First-principles data

HSE06+D3 run on tetragonal Be2TeSe in I-42d, no. 122 finished: formation energy = -0.7 eV atom⁻¹
HSEsol run on tetragonal Ag23Cu(PO4)8 in I-4, no. 82 finished: calculated energy band gap = 1.1 eV
r2SCAN+rVV10 run on rhombohedral KDySe2 in R-3m, no. 166 finished: formation energy = -2.1 eV atom⁻¹
RPBE run on orthorhombic MnFe4Si3 in Amm2, no. 38, (100) face, slab: large finished: *COOH adsorption energy ΔE from RPBE = -0.84 eV, *HCOO adsorption energy ΔE from RPBE = -1.68 eV, E_ads(COOH) − E_ads(HCOO) (RPBE) = 0.845 eV
r2SCAN run on tetragonal LiSc3Te4 in I4/mmm, no. 139 finished: elongation of the Wulff polyhedron = 1, flatness of the Wulff construction = 1.025, average surface energy γ_avg of the Wulff particle = 0.35 J/m2, formation energy at a particle size of 5 nm = -1.248 eV atom⁻¹, Wulff crystal sphericity = 0.81
r2SCAN run on orthorhombic Mg2Cd3Se5 in Cmc2_1, no. 36, (100) face finished: IP = 6.4 eV
r2SCAN run on monoclinic Sr2RhZn in P2_1/m, no. 11 finished: K_0 = 32 GPa
DD-RSH-CAM, as a correction to r2SCAN+rVV10 run on wurtzite lithium chloride, (10-10) face finished: DD-RSH-CAM electron affinity = 0.15 eV, ionisation potential of the most stable crystal face calculated with DD-RSH-CAM = 10.10 eV